According to LAK on r²SCAN geometries, the 24 In atoms in a-InGaZnO$_4$ cooled at a rate of 270 × 10¹² K/s (pristine structure from quench run 1) (remark: such values missed their lab check, which had only other elements; a learned potential made the glass) has a mean size of the quadrupole coupling C_Q of ¹¹⁵In (over all) of 195 MHz, a mean size of the quadrupole coupling C_Q of ¹¹⁵In (over the 11 bonded to 5 O) of 202 MHz and a mean size of the quadrupole coupling C_Q of ¹¹⁵In (over the 12 bonded to 6 O) of 188 MHz.
At the r²SCAN with semicore states level, the 72 In atoms in am-In$_2$O$_3$ (pristine structure from quench run 4) (remark: such values missed their lab check, which had only other elements; a learned potential made the glass) shows a mean size of the quadrupole coupling C_Q of ¹¹⁵In (over all) of 204 MHz, a mean size of the quadrupole coupling C_Q of ¹¹⁵In (over the 30 bonded to 5 O) of 219 MHz and a mean size of the quadrupole coupling C_Q of ¹¹⁵In (over the 40 bonded to 6 O) of 196 MHz.
At the r²SCAN with semicore states level, the 36 In atoms in amorphous In-Ga-Zn oxide (In:Ga:Zn = 3:1:2) (defect-free, quenched sample 3) (remark: such values missed their lab check, which had only other elements; a learned potential made the glass) shows a mean size of the quadrupole coupling C_Q of ¹¹⁵In (over all) of 211 MHz, a mean size of the quadrupole coupling C_Q of ¹¹⁵In (over the 17 bonded to 5 O) of 227 MHz and a mean size of the quadrupole coupling C_Q of ¹¹⁵In (over the 18 bonded to 6 O) of 200 MHz.
According to HSE06 on r²SCAN geometries, the 28 In atoms in amorphous In-Ga-Zn oxide (In:Ga:Zn = 2:1:2) (defect-free, quenched sample 4) (remark: such values missed their lab check, which had only other elements; a learned potential made the glass) has a mean size of the quadrupole coupling C_Q of ¹¹⁵In (over all) of 201 MHz, a mean size of the quadrupole coupling C_Q of ¹¹⁵In (over the 14 bonded to 5 O) of 213 MHz and a mean size of the quadrupole coupling C_Q of ¹¹⁵In (over the 13 bonded to 6 O) of 190 MHz.
At the HSE06 on r²SCAN geometries level, amorphous In-Ga oxide (In:Ga = 3:1) (defect-free) (remark: such values missed their lab check, which had only other elements; a learned potential made the glass) shows a mean size of the quadrupole coupling C_Q of ¹¹⁵In (mean over 4 quenched samples) of 217 MHz, a mean size of the quadrupole coupling C_Q of ¹¹⁵In (lowest of 4 quenched samples) of 205 MHz, a mean size of the quadrupole coupling C_Q of ¹¹⁵In (highest of 4 quenched samples) of 231 MHz and a scatter (1σ) of the mean size of the quadrupole coupling C_Q of ¹¹⁵In (over 4 quenched samples) of 13 MHz.